First-principles data

formula  system  functional  remark  In 1s binding energy shift without final-state effects, relative to the In average in the defect-free film [eV]  In 1s BE shift (initial state only, same atom, defective minus pristine) [eV]
amorphous In-Zn-O with In:Zn = 2:1  In atom (bonded to 5 O; to 6 O without the defect; 2.55 Å from the defect) at an O vacancy holding one H (charge -1; as H on metal; the missing O was bonded to 3 In and 1 Zn; nearest metals In at 1.9 Å, In at 2.1 Å, In at 2.6 Å, Zn at 2.7 Å and In at 2.9 Å)  r²SCAN  not checked against measurements; a learned potential made the glass; it may ionize in a larger cell; metals trap two of the electrons, and in HSE06 such forms are almost never as stable as charge +1; without the cell's charged background, about 0.2 eV higher per unit of positive charge; with the core hole its sign may differ  0.59  0.31
amorphous InGaZnO4  In atom (bonded to 5 O; to 6 O without the defect; 2.17 Å from the defect) at an O vacancy with one H 3.5 Å away (charge -1; as H on metal; the missing O was bonded to 3 In and 1 Ga; the metals nearest to the vacant site are In at 1.6 Å, In at 1.8 Å, In at 2.2 Å, Zn at 3.5 Å and Ga at 3.6 Å)  r²SCAN  not checked against measurements; a learned potential made the glass; metals trap two of the electrons, and in HSE06 such forms are almost never as stable as charge +1; without the cell's charged background, about 0.2 eV higher per unit of positive charge; with the core hole its sign may differ  0.01  0.27